formula & system & theory & remark & result \\
\hline
clean Ru(0001) surface & reaction [C2H3O2]* + AlMe3 → Me* + [C2H3O2]AlMe2* (AlMe3 = trimethylaluminium) at a full inhibitor layer of acetic acid (bound by AcOH → C2H3O2* + ½ H2; 7.6 per nm²), cell footprint 1.57 nm², gas pressure set to 10 Pa & transition-state theory on rev-vdW-DF2//r2SCAN+rVV10 & not checked against measurements; with estimated vibrations & Arrhenius activation energy E$_a$ with the adsorbed state as initial state, T = 250 °C 1.77 eV; log10(k/s⁻¹) from the adsorbed state at 250 °C -3.9; base-10 logarithm of the per-site forward rate in s⁻¹ at 250 °C, assuming no reverse reaction -11.8 \\
methylated amorphous SiO2 (a model of SiOCH), with 2.8 Si-CH3 and 1.4 OH per nm² & reaction O-H* + SiMe3Cl → O-SiMe3* + HCl (SiMe3Cl = chlorotrimethylsilane), 1.45 nm² cell, gas at 10 Pa & transition-state theory on r2SCAN+rVV10 & this method missed its lab check on sticking probabilities; one patch of a glass that a learned potential made; the slab may have a lower form & Arrhenius activation energy E$_a$ with the adsorbed state as initial state, T = 250 °C 1.34 eV; log10 of the frequency factor for reaction of the adsorbed molecule in s⁻¹ at 250 °C 11.7; log10(k/s⁻¹) from the adsorbed state at 250 °C -1.3; log10 of the reverse rate constant in s⁻¹ at 250 °C -2.2; log10 of the reactive uptake coefficient at 250 °C -12.7 \\
amorphous Si3N4 with 4.3 NH2 and 4.3 NH per nm² & reaction N-H* + HfCpCl3 → N-Hf(C5H5)Cl2* + HCl (HfCpCl3 = trichloro(cyclopentadienyl)hafnium), 1.16 nm² cell, gas at 10 Pa & transition-state theory on HSE06-D3(BJ)//r2SCAN+rVV10 & r2SCAN+rVV10 missed its lab check on sticking probabilities; its edge-sharing tetrahedra may be unusually reactive; one patch of a glass that a learned potential made; the slab has a lower form & Arrhenius activation energy E$_a$ with the adsorbed state as initial state, T = 250 °C 0.72 eV; log10(k/s⁻¹) from the adsorbed state at 250 °C 5.2; log10 of the reactive uptake coefficient at 250 °C -0.1 \\
a-HfO$_2$ with a surface OH coverage of 6.7 per nm² & reaction O-H* + Hf(MeCp)2Me2 → O-Hf(MeCp)2Me* + CH4 (Hf(MeCp)2Me2 = dimethylbis(methylcyclopentadienyl)hafnium) at a full inhibitor layer of butanethiol (bound by BuSH + OH* → C4H9S* + H2O; 3.3 per nm²), less one molecule per cell,, cell footprint 1.19 nm², gas pressure set to 10 Pa & transition-state theory on rev-vdW-DF2//r2SCAN+rVV10 & not checked against measurements; one patch of a glass that a learned potential made; with estimated vibrations & Arrhenius activation energy E$_a$ with the adsorbed state as initial state, T = 250 °C 0.44 eV; log10(k/s⁻¹) from the adsorbed state at 250 °C 7.5; log10 of the reverse rate constant in s⁻¹ at 250 °C -9.6; log10 of the reactive uptake coefficient at 250 °C -4.0 \\
amorphous Al2O3 with 7.2 OH per nm² & reaction [C8H17S]* + MoO2Cl2 → Cl* + [C8H17S]MoO2Cl at a full inhibitor layer of 1-octanethiol (bound by OctSH + OH* → C8H17S* + H2O; 4.5 per nm²), less one molecule per cell,, 1.11 nm² cell, gas at 10 Pa & transition-state theory on HSE06-D3(BJ)//r2SCAN+rVV10 & not checked against measurements; from a constrained structure, not a true saddle; one patch of a glass that a learned potential made; the slab has a lower form; the true top may be higher; with estimated vibrations & Arrhenius activation energy E$_a$ with the adsorbed state as initial state, T = 400 °C 0.69 eV; log10(k/s⁻¹) from the adsorbed state at 400 °C 8.0; log10 of the reverse rate constant in s⁻¹ at 400 °C 10.1; log10 of the reactive uptake coefficient at 400 °C -1.0 \\
clean W(110) surface & reaction HfCp2Me2 → C12H15Hf* + H* (by C-H scission; HfCp2Me2 = bis(cyclopentadienyl)dimethylhafnium), cell footprint 1.13 nm², gas pressure set to 10 Pa & transition-state theory on optB88-vdW//r2SCAN+rVV10 & r2SCAN+rVV10 missed its lab check on sticking probabilities; a higher saddle may lie on the way; a lower path may exist; the adsorbed molecule has a nearly broken bond; with estimated vibrations & Arrhenius activation energy E$_a$ with the adsorbed state as initial state, T = 250 °C 2.21 eV; log10(k/s⁻¹) from the adsorbed state at 250 °C -7.9 \\
bare TiN(100) & reaction [C2H3O2]* + WCl5 → Cl* + [C2H3O2]WCl4* at a full inhibitor layer of acetic acid (bound by AcOH → C2H3O2* + ½ H2; 5.6 per nm²), 1.78 nm² cell, gas at 10 Pa & transition-state theory on rev-vdW-DF2//r2SCAN+rVV10 & not checked against measurements; an unconfirmed saddle; each molecule is taken to wait as the bound ion; the adsorbed precursor is ionized, so this holds only at about one per cell; with estimated vibrations & Arrhenius activation energy E$_a$ with the adsorbed state as initial state, T = 400 °C 0.96 eV; log10(k/s⁻¹) from the adsorbed state at 400 °C 3.5; base-10 logarithm of the per-site forward rate in s⁻¹ at 400 °C, assuming no reverse reaction -2.4 \\
clean Mo(110) surface & reaction AlEt3 → C6H14Al* + H* (by C-H scission; AlEt3 = triethylaluminium), cell footprint 1.12 nm², gas pressure set to 10 Pa & transition-state theory on optB88-vdW//r2SCAN+rVV10 & r2SCAN+rVV10 missed its lab check on sticking probabilities; a lower path may exist; with estimated vibrations & Arrhenius activation energy E$_a$ with the adsorbed state as initial state, T = 250 °C 0.41 eV; log10(k/s⁻¹) from the adsorbed state at 250 °C 9.1; log10 of the reverse rate constant in s⁻¹ at 250 °C 0.2; log10 of the reactive uptake coefficient at 250 °C 0.0 \\